Computed values

transition-state theory on rev-vdW-DF2//r2SCAN+rVV10 predicts that tricarbonyl(trimethylenemethane)ruthenium adsorbed on a full inhibitor layer of CF3COOH (bound by CF3COOH + OH* → C2O2F3* + H2O; 3.4 per nm²) on a-SiO2 slab with 4.1 surface OH per nm² (1.45 nm² supercell) (remark: not checked against measurements; one patch of a glass that a learned potential made; the slab has a lower form; with estimated vibrations) has a log10 k_des (k_des in s⁻¹) for desorption of the intact molecule at 150 °C of 12.9.